Simulation summary

HSE06 hybrid DFT predicts that trigonal GaIn2Te3 (#164) (+1% isotropic strain within the (0001) plane) has an electronic density of states near the Fermi level (within about 0.2 eV) of 0.411 states/eV per atom. GGA-PBEsol gives trigonal AsS2Y3 (#164) (using the Sc3AsS2 cell parameters) an electronic density of states near the Fermi level (within about 0.2 eV) of 0.309 states/eV per atom, a direction-averaged ωp of 5.548 eV, an in-plane Drude plasma frequency of 5.805 eV, a Drude plasma energy ħω_p along the c axis of 4.995 eV, a ρ × λ (directional average) of 13.77 10⁻¹⁶ Ω m² and a bulk resistivity × MFP, basal plane of 12.45 10⁻¹⁶ Ω m². r2SCAN meta-GGA predicts that Co2NiIn2 (R3m) has an electronic density of states near the Fermi level (within about 0.2 eV) of 0.615 states/eV per atom, a spin polarization near the Fermi level of -56.64 % and a maximum atom-resolved spin moment of 1.850 μB. r2SCAN-L gives tetragonal PtV (#123) ([001] axis strained uniaxially by +1%) an electronic density of states near the Fermi level (within about 0.2 eV) of 0.723 states/eV per atom, an average Fermi velocity of 4.415 10⁵ m/s, an energy relative to the unstrained structure of 1.488 meV/atom and a uniaxial stress (+ tensile, − compressive) of 3.455 GPa. r2SCAN meta-GGA predicts that tetragonal NiTi2 (#140) has an electronic density of states near the Fermi level (within about 0.2 eV) of 1.349 states/eV per atom. SCAN predicts that PdAuNiSn2 (P3m1) (+1% biaxial strain in the (10-10) plane) has an electronic density of states near the Fermi level (within about 0.2 eV) of 0.373 states/eV per atom. GGA-PBEsol gives full-Heusler Co2GaMn (+2% isotropic strain within the (111) plane) an electronic density of states near the Fermi level (within about 0.2 eV) of 0.600 states/eV per atom, an average Fermi velocity of 1.867 10⁵ m/s, a spin polarization near the Fermi level of 69.66 %, a maximum atom-resolved spin moment of 2.688 μB, an energy relative to the unstrained structure of 13.04 meV/atom and a ⟨σ∥⟩ (tension positive) of 8.941 GPa. Experiment gives unstrained Co2GaMn (L21, Fm-3m) an ordered moment of 3 μB (for Mn). GGA-PBEsol gives hexagonal GeIrTi (#187) ([0001] axis strained uniaxially by -0.75%) an electronic density of states near the Fermi level (within about 0.2 eV) of 0.630 states/eV per atom, an average Fermi velocity of 4.464 10⁵ m/s, an energy relative to the unstrained structure of 0.841 meV/atom and a uniaxial stress (+ tensile, − compressive) of -2.719 GPa.